Calculated properties

According to HSE06, nitrogen at the oxygen position (NO) (site 3 of 4) in rhombohedral Li2CrO4 (lithium chromate) in R-3 (1 out of 24) has a length of lattice vector a of 14.02 Å, a unit cell dimension c of 9.371 Å, an average distance from the dopant site to its nearest neighbor of 1.677 Å and a change in cell volume per atom of 0.729 %.
At the r2SCAN level, rhombohedral Hf2InN in R3m shows a near-Fermi-level density of states (DOS, window half-width ≈ 0.2 eV) of 0.356 states/eV per atom and an avg. Fermi velocity vF of 5.053 10⁵ m/s.
According to MACE-MPA-0 (machine-learned potential), aluminum at the germanium position (AlGe) in tetragonal LaAg2SnGe in I4mm (1 out of 5) has an energy of substitution of 0.07 eV.
According to HSE06, the (11-20) facet of trigonal CsGeBiBr6 in P312 (10.9 Å thick film) has an electron affinity of 3.32 eV.
According to OFR2, Cu3Ru3Ir2 in P-3m1 has a calculated electronic band gap of 0.00 eV.
According to vdW-DF-cx, the (110) facet of tetragonal Ti2Rh in I4/mmm (6.4 Å thick film) has an E_vac − EF of 3.76 eV.
At the r2SCAN level, Ta substituting for In in CdIn2O4 in I41/amd (1 in 8) shows a length of lattice vector a of 6.552 Å, a unit cell dimension c of 9.240 Å, an average distance from the dopant site to its 6 nearest neighbors of 2.016 Å and a change in cell volume per atom of 1.878 %.
According to HSE12, tetragonal Cs2PtF4Cl2 in I4/mmm has a calculated min. direct gap of 4.267 eV.
According to r2SCAN, a neutral hydrogen interstitial (H_i) in tetragonal Ca8PdAu5 in I-4 (28-site supercell) has a maximum change in position of a host atom of 0.109 Å.
According to PBEsol, tetragonal Zr2MoSi2 in P4/mbm has a near-Fermi-level density of states (DOS, window half-width ≈ 0.4 eV) of 0.408 states/eV per atom, a modulus of rigidity (Hill average) of 114.9 GPa, a Hill-averaged Young's modulus of 283.1 GPa, a C11 of 321.7 GPa, a C12 of 121.9 GPa and a C13 of 110.3 GPa.
At the TM level, orthorhombic CoRhCu2Al4 in Cmm2 (remark: doubtful: it includes the strain energy of another functional's geometry) shows a formation energy referenced to the Cmme phases of RhCuAl2 and CoCuAl2 of 9.876 meV/atom.
At the HSE06 level, a neutral Al vacancy (site 4 of 7) in Al7P4As3 in Cm (42-atom cell) shows an average displacement of first-nearest-neighbor atoms away from the defect site of 0.065 Å and a maximum change in position of a host atom of 0.088 Å.
At the r2SCAN level, monoclinic PdPt7Zn3 in Cm shows a near-Fermi-level density of states (DOS, window half-width ≈ 0.4 eV) of 0.752 states/eV per atom and a formation energy referenced to the C2/m phases of Pd8Zn3 and Pt8Zn3 of -6.487 meV/atom.
At the rVV10 level, VSn4S3Se7 in P3m1 shows a near-Fermi-level density of states (DOS, window half-width ≈ 0.4 eV) of 0.307 states/eV per atom, a spin polarization P close to the Fermi level of 56.99 % and a largest local spin magnetic moment μ_spin of 1.454 μ_B.
According to rigid-ion Morse (force field), ZrGe3O8 in P2 has a modulus of rigidity (Hill average) of 122.0 GPa, a Hill-averaged Young's modulus of 317.6 GPa, a formation energy referenced to the Pbcn phases of GeO2 and ZrO2 of 23.25 meV/atom, an isotropic Poisson ratio (VRH) of 0.302, an aggregate compressional wave velocity VP of 8.485 km s⁻¹ and a polycrystalline shear wave velocity of 4.521 km s⁻¹.
According to r2SCAN, tantalum at the hafnium position (TaHf) (next to 6 Fe, 6 Hf and 2 Rh) in monoclinic Hf6Fe5Rh in C2/m (1 out of 12) (remark: doubtful: it includes the strain energy of another functional's geometry) has an energy of substitution of 0.45 eV.